Calculated properties

Calculations on orthorhombic Tl2MnBr3F (Immm) with HSE06 yield a calculated minimum vertical gap between the valence and conduction bands of 2.77 eV and a calculated energy gap including spin-orbit interaction of 2.49 eV.

With HSE06, we obtain for Ba2Cu2GaF12 (P-1) a calculated minimum vertical gap between the valence and conduction bands of 0.88 eV.